| Crystal | Method | Remark | Thermochemical threshold energy at 0 K [eV] |
|---|---|---|---|
| gas-phase dissociative electron attachment e⁻ + SiEt2Cl → SiEt2⁻ + Cl | B2GP-PLYP-D3(BJ)//ωB97X-D3(BJ) | not checked against measurements | 3.32 |